First-principles data

1. Co₄FePd₃ (I4/mmm): EAM (force field) incompressibility 179 GPa
2. Ge₂TaV₂Zr (P4mm): PET-OMat-S (machine-learned potential) incompressibility 165 GPa
3. ordered ZrTaPt₂Si₀.₅Ge₁.₅ (P1), 2 + 2 superlattice: PET-OMAD-S (machine-learned potential) incompressibility 189 GPa